DFT results

1. otherwise clean silicon (001)-(2×1) surface, reaction SnH3* → SnH2* + H* (decomposition of an adsorbed fragment; the group's H moves to a surface Si atom that is three or more bonds from its site, and its Sn atom bonds to a surface Si atom that is two bonds from its site) at the two atoms of one dimer (Si-SnH3 and Si-H), 2.36 nm² cell: transition-state theory on rev-vdW-DF2//r2SCAN+rVV10 (remark: r2SCAN+rVV10 missed its lab check on barriers; a state with two lone dangling bonds may have a lower, spin-polarized form) decadic logarithm of the kinetic constant for passing over the barrier, k in s⁻¹, at 400 °C 11.1, decadic logarithm of the kinetic constant for passing over the barrier, k in s⁻¹, at 600 °C 11.3, decadic logarithm of the kinetic constant for passing over the barrier, k in s⁻¹, at 800 °C 11.4, decadic logarithm of the kinetic constant for passing over the barrier, k in s⁻¹, at 1000 °C 11.5
2. SiMe3(NMe2) adsorbed on bare tetragonal W2N(001), of the β-Mo2N type, coverage 0.68 per nm², reacted: split into SiC4H12N (on W) and CH3 (on W), 1 Si-C bond opened: vdW-DF2 (remark: the same calculation in r2SCAN+rVV10 missed its lab check; the surface is metastable, as it has a lower form; other products may be lower) E_ads for reactive adsorption from the gas phase (negative if exothermic) -1.94 eV
3. o-HfO₂ (space group Pca2₁), Ta at the Hf position neighboring the H interstitial, in its lowest form at each charge: DD-r2SCAN (remark: the supercell may bias an open shell's anisotropy; not checked against measurements) change in formation energy per unit tensile biaxial strain in the (001) plane for charge state -1 with the Fermi level at the valence band maximum 49 meV/%, strain coefficient of the formation energy for uniaxial stress along [100], tension positive, charge state q = -1, E_F = VBM 44 meV/%
4. antipolar orthorhombic (Pbca) ZrO₂ doped with 12.5 cat.% Gd, charge-compensated by oxygen vacancies on 3.12% of the O sites, clamped to the polar phase's (001) plane at +2% biaxial strain, in its own lowest orientation, one quasi-random Zr28Gd4O62 cell: r2SCAN+rVV10 average effective coordination number of Gd 6.7, average bond distance of Gd to its bonded neighbors 2.334 Å, average effective coordination number of Zr 6.5, average bond distance of Zr to its bonded neighbors 2.153 Å, average effective coordination number of O 3.3, average bond distance of O to its bonded neighbors 2.165 Å
5. the reaction AlH(CH3)2* → Al(CH3)2* + H* on Al/Ni-terminated NiAl(110) precovered with 22.4 Ni per nm², 0.94 nm² cell: optB88-vdW//rev-vdW-DF2 (remark: the same calculation in rev-vdW-DF2 missed its lab check on clean surfaces' barriers; an adsorbed state may be short-lived) reverse E_a relative to isolated adsorbed products 0.30 eV
6. isolated In adatom on an unsupported GaS monolayer: HSE06 (remark: such sites, shapes and spins missed their lab check) net spin polarization N_↑ − N_↓ in the +1 charge state 0.0 μ_B, shortest In–S bond length, charge state +1 3.12 Å, out-of-plane height of In above the monolayer's outer atomic plane in the +1 charge state 2.34 Å, Bader charge of the In atom in charge state +1 0.79 e, net spin polarization N_↑ − N_↓ in the 0 charge state 1 μ_B, shortest In–S bond length, charge state 0 3.00 Å
7. WSe₂ in the monolayer limit, one impact of a neutral 25 eV Ar atom, incident along the normal, aimed at a point 0.1 Å from the highest W atom, on a line that passes 1.84 Å from Se at the top and 1.87 Å from Se at the top, slab at 0 K: r2SCAN molecular dynamics (remark: one trajectory, not a mean) Ar projectile depth at deepest penetration (from the topmost host atom, positive downward) -0.18 Å, closest-approach distance r_min of the projectile to any selenium atom 2.03 Å, closest-approach distance r_min of the projectile to any tungsten atom 1.91 Å, highest recoil energy among the slab's selenium atoms 2.83 eV, highest recoil energy among the slab's tungsten atoms 2.29 eV
8. hydroxylated β-Ga₂O₃(010) (5.8 terminal OH/nm², 5.8 bridging OH/nm²), surface O atom (bonded to 2 H; accepting an H bond from O, donating an H bond to F; 0.2 Å below the adsorbate-free surface's top heavy atom) beside reacted HF (split into F (on Ga) and H2O (with OH from the slab, with no bond to the surface)), coverage 0.73 per nm²: r2SCAN on r2SCAN+rVV10 geometries (remark: other products may be lower) Bader atomic charge q(O) in the electronic ground state -1.35 e, Bader charge of O with the core hole (hole charge included) -0.92 e
9. bare Cu(111), band of the rock of CH3 bonded to Si (the 3rd highest in wavenumber of 3 such; one mode per cell) at the reacting site after the step SiMe3(NMe2) → SiMe3* + NMe2*, 0.9 nm² cell: rev-vdW-DF2 (remark: such values missed their lab check in r2SCAN+rVV10; the product may have lower forms) harmonic wavenumber 671 cm⁻¹
10. amorphous 5:1:3 indium-gallium-zinc oxide, O atom (bonded to 2 In and 1 Ga at 1.81 to 2.16 Å), defect-free, quenched sample 5: HSE06 on r2SCAN geometries (remark: such values missed their lab check; a learned potential made the glass) ¹⁷O C_Q 5.51 MHz
11. cubic Y₂O₃ (space group Ia3̄), Hf interstitial, in the lowest form on its migration path: PBEsol (remark: not checked against measurements) lowest principal value of the elastic dipole tensor for q = +2, E_F = E_VBM (positive = expansive) 10.3 eV, elastic dipole tensor, middle principal component, q = +2, E_F at VBM, positive if the defect expands the lattice 10.3 eV, highest principal component of the elastic dipole tensor, P_max (charge state +2, Fermi level at the valence band maximum, positive for expansion of the host) 16.6 eV
12. wurtzite ZnO, F at the O position neighboring Sn at the Zn position, in its lowest form at each charge: DD-r2SCAN (remark: the pair may not be bound; not checked against measurements) lowest principal value of the elastic dipole tensor for q = +3, E_F = E_VBM (positive = expansive) 17.4 eV, elastic dipole tensor, middle principal component, q = +3, E_F at VBM, positive if the defect expands the lattice 25.0 eV, highest principal component of the elastic dipole tensor, P_max (charge state +3, Fermi level at the valence band maximum, positive for expansion of the host) 25.0 eV
13. restructured bare β-Si₃N₄(0001) surface, one impact of a neutral 75 eV Ar atom, incident along the normal, aimed at a point 0.1 Å from the highest Si atom, on a line that passes 0.10 Å from Si 0.6 Å below the top and 1.66 Å from N at the top, slab at 0 K: r2SCAN molecular dynamics (remark: one trajectory, not a mean) closest-approach distance r_min of the projectile to any nitrogen atom 1.87 Å, closest-approach distance r_min of the projectile to any silicon atom 1.23 Å, highest recoil energy among the slab's silicon atoms 41.90 eV, highest recoil energy among the slab's nitrogen atoms 17.49 eV
14. CH₂C(O)CHC(O)O(a) → CHC(O)CHC(O)O(a) + H(a) on the Rh(100) facet: r2SCAN+rVV10//rev-vdW-DF2 (remark: the same calculation in rev-vdW-DF2 missed its lab check) forward barrier E_a,fwd, referenced to the adsorbed reactant 0.83 eV
15. hydroxylated rutile SnO2(110), with 4.7 terminal OH and 4.7 bridging OH per nm², ordered monolayer of the aminosilane C12H29NSi (O-H* + R-SiMe2(NMe2) → O-SiMe2R* + HNMe2, R = octyl), 2.33 molecules per nm², 1 per cell: rev-vdW-DF2 (remark: this kind of calculation missed its lab check; sensitive to the slab's thickness; such tilts were far too large) cant angle of the chains from the surface normal 61 °
16. B out-diffusion at the W(100) surface, 1.2 B atoms/nm², from its most stable site 2.15 to 4.3 Å deep to that up to 2.15 Å deep: r2SCAN+rVV10 + harmonic transition-state theory on rescaled rev-vdW-DF2 geometries and vibrations (remark: not checked against measurements; a lower route may have been missed) log10 k (k in s⁻¹) at 200 °C -7.6, log10 k (k in s⁻¹) at 300 °C -4.0, log10 k (k in s⁻¹) at 400 °C -1.4